At the r2SCAN+rVV10 shifted to the HSE06 gap level, technetium tetrachloride (TcCl4) [No. 61] shows a refractive index at long wavelengths of 2.16, an electronic permittivity of 4.68, a refractive index at 589 nm of 2.30, a birefringence at long wavelengths of 0.031, a birefringence at 589 nm of 0.035 and an onset of direct absorption at 1 per μm of 2.73 eV. At the r2SCAN level, Ti4VMn5 [No. 123] shows a states at the Fermi level per eV per atom of its element (Ti 3d) of 0.56, a states at the Fermi level per eV per atom of its element (V 3d) of 0.34 and a states at the Fermi level per eV per atom of its element (Mn 3d) of 0.73. At the r2SCAN+U level, RaFe2AmO5 [P4/nmm] shows a magnetisation of 0.093 T. According to r2SCAN, Mg5Bi [No. 65] has a states at the Fermi level per eV per atom of its element (Bi 6s) of 0.022 and a states at the Fermi level per eV per atom of its element (Bi 6p) of 0.32.